Computed values

Li2Mg3As2S (space group #123); PET-OMAD-S (machine-learned potential); atomic volume 17.7 Å3/atom
SnZrGe2Se8 (space group #25), at 4 GPa; PBE+D3(BJ); atomic volume 21.9 Å3/atom
Y2SeTe2 (space group #187); GGA-PBE; atomic volume 36.1 Å3/atom
Chevrel-phase Mo6AgS8, +0.75% uniaxial strain along [1-100]; GFN1-xTB (tight binding) (remark: doubtful: the cells may differ in a second way, such as a distortion that only some of them made, so their differences needn't come from the stated change); atomic volume 19.1 Å3/atom